{"formula": "hexagonal Ta4AuC2Sb", "sg": "P-6m2, no. 187", "xc": "GGA-PBEsol", "formation energy [eV/atom]": -0.43}
{"formula": "monoclinic Ca2Si3O8", "sg": "C2/m, no. 12", "xc": "TM", "remark": "doubtful: it includes the strain energy of another functional's geometry", "formation energy [eV/atom]": -2.96}
{"formula": "rhombohedral RbNa2Li3P2", "sg": "R-3m, no. 166", "xc": "PET-OMAD-S (machine-learned potential)", "formation energy [eV/atom]": -0.42}
{"formula": "monoclinic Hg2Tl4SeO", "sg": "P2/m, no. 10", "xc": "r²SCAN", "remark": "doubtful: it relaxed to a cell whose proportions differ from the given one's by over 8%", "formation energy [eV/atom]": -0.36}
{"formula": "orthorhombic Pd2ZrPb3", "sg": "Fmm2, no. 42", "xc": "GGA-PBEsol", "formation energy [eV/atom]": -0.22}
{"formula": "cubic PtPdSi", "sg": "F-43m, no. 216", "xc": "r²SCAN", "formation energy [eV/atom]": -0.72}
{"formula": "tetragonal AgCdPS4", "sg": "I-4, no. 82", "xc": "SevenNet-0 (machine-learned potential)", "formation energy [eV/atom]": -0.34}
{"formula": "orthorhombic V5Ir", "sg": "Cmmm, no. 65", "xc": "GGA-PBEsol", "formation energy [eV/atom]": -0.30}
{"formula": "Lu4ZrSn3O14", "sg": "R-3m", "xc": "HSE", "formation energy [eV/atom]": -2.90}
{"formula": "tetragonal InSnP", "sg": "I4mm, no. 107", "xc": "PET-OMat-S (machine-learned potential)", "formation energy [eV/atom]": 0.13}
{"formula": "orthorhombic InGaSbAs", "sg": "Pmm2, no. 25", "xc": "PET-OMat-S (machine-learned potential)", "formation energy [eV/atom]": -0.17}
{"formula": "cubic PdTaF6", "sg": "Fm-3m, no. 225", "xc": "optB88-vdW", "remark": "doubtful: it includes the strain energy of another functional's geometry", "formation energy [eV/atom]": -2.58}
{"formula": "cubic Zr6PtSn", "sg": "Pm-3, no. 200", "xc": "HSE", "remark": "doubtful: it includes the strain energy of another functional's geometry", "formation energy [eV/atom]": -0.51}
{"formula": "InB3N4", "sg": "Cm", "xc": "RPA@r2SCAN", "formation energy [eV/atom]": -0.59}
{"formula": "orthorhombic Hg6Se4TeS", "sg": "C222, no. 21", "xc": "SevenNet-l3i5 (machine-learned potential)", "formation energy [eV/atom]": -0.18}
{"formula": "CoRh", "sg": "Pnma", "xc": "OFR2", "remark": "doubtful: it includes the strain energy of another functional's geometry", "formation energy [eV/atom]": 0.08}
{"formula": "rhombohedral InAl3BAs5", "sg": "R3m, no. 160", "xc": "GGA-PBEsol", "formation energy [eV/atom]": -0.13}
{"formula": "monoclinic PbScAuSe3", "sg": "P2_1/m, no. 11", "xc": "GGA-PBEsol", "formation energy [eV/atom]": -0.85}
{"formula": "triclinic C8H6N2O2S4", "sg": "P-1, no. 2", "xc": "r2SCAN+D4", "remark": "doubtful: it includes the strain energy of another functional's geometry", "formation energy [eV/atom]": -0.21}
{"formula": "monoclinic Mo3Si4Ge2", "sg": "C2, no. 5", "xc": "SCAN+rVV10", "remark": "doubtful: it includes the strain energy of another functional's geometry", "formation energy [eV/atom]": -0.32}
{"formula": "rhombohedral CsLaO2", "sg": "R-3m, no. 166", "xc": "GGA-PBEsol", "formation energy [eV/atom]": -2.63}
{"formula": "tetragonal YHfSb", "sg": "P4/nmm, no. 129", "xc": "HSE", "remark": "doubtful: it includes the strain energy of another functional's geometry", "formation energy [eV/atom]": -0.88}
{"formula": "Mn5Ga3", "sg": "I4/mcm", "xc": "r²SCAN", "formation energy [eV/atom]": -0.16}
{"formula": "trigonal V2Os", "sg": "P-3m1, no. 164", "xc": "RPA@r2SCAN", "formation energy [eV/atom]": -0.31}